DFT results

r²SCAN+rVV10 predicts that a-Al22.3Si9.2Ca8.4O60.2 (remark: a learned potential made the glass; this method failed its lab check; its conductivities tend to be low) has a κ_AF at 100 K of 0.482 W/(m·K), a κ_AF at 150 K of 0.697 W/(m·K), a κ_AF at 200 K of 0.848 W/(m·K), a κ_AF at 250 K of 0.955 W/(m·K), a κ_AF at 400 K of 1.13 W/(m·K) and a κ_AF at 500 K of 1.19 W/(m·K).
r²SCAN+rVV10 gives a-Zn23Sn18O59 (remark: a learned potential made the glass; this method failed its lab check; its conductivities tend to be low) a κ_AF at 600 K of 0.892 W/(m·K).
r²SCAN+rVV10 predicts that a-SiTeSe (atomic ratio Si:Te:Se = 8:14:78) (remark: a learned potential made the glass; this method failed its lab check; its conductivities tend to be low) has a κ_AF at 100 K of 0.121 W/(m·K), a κ_AF at 150 K of 0.126 W/(m·K), a κ_AF at 200 K of 0.128 W/(m·K), a κ_AF at 250 K of 0.129 W/(m·K), a κ_AF at 400 K of 0.130 W/(m·K) and a κ_AF at 500 K of 0.130 W/(m·K).
r²SCAN+rVV10 gives amorphous Sb46Ge13Se41 (remark: a learned potential made the glass; this method failed its lab check; its conductivities tend to be low) a κ_AF at 600 K of 0.153 W/(m·K).
r²SCAN+rVV10 gives a-SiC4.556 (2.303 g/cc) (remark: a learned potential made the glass; this method failed its lab check; its conductivities tend to be low) a κ_AF at 100 K of 0.423 W/(m·K), a κ_AF at 150 K of 0.696 W/(m·K), a κ_AF at 200 K of 0.923 W/(m·K), a κ_AF at 250 K of 1.10 W/(m·K), a κ_AF at 400 K of 1.44 W/(m·K) and a κ_AF at 500 K of 1.56 W/(m·K).
r²SCAN+rVV10 predicts that a-AsTeSe (atomic ratio As:Te:Se = 14:74:12) (remark: a learned potential made the glass; this method failed its lab check; its conductivities tend to be low) has a κ_AF at 600 K of 0.140 W/(m·K).
r²SCAN+rVV10 predicts that amorphous Si oxynitride with 18% N (remark: a learned potential made the glass; this method failed its lab check; its conductivities tend to be low) has a κ_AF at 100 K of 0.453 W/(m·K), a κ_AF at 150 K of 0.661 W/(m·K), a κ_AF at 200 K of 0.810 W/(m·K), a κ_AF at 250 K of 0.919 W/(m·K), a κ_AF at 400 K of 1.11 W/(m·K) and a κ_AF at 500 K of 1.19 W/(m·K).
r²SCAN+rVV10 predicts that amorphous Sb17Ge9Se64Te10 (remark: a learned potential made the glass; this method failed its lab check; its conductivities tend to be low) has a κ_AF at 100 K of 0.136 W/(m·K), a κ_AF at 150 K of 0.143 W/(m·K), a κ_AF at 200 K of 0.146 W/(m·K), a κ_AF at 250 K of 0.147 W/(m·K), a κ_AF at 400 K of 0.149 W/(m·K) and a κ_AF at 500 K of 0.149 W/(m·K).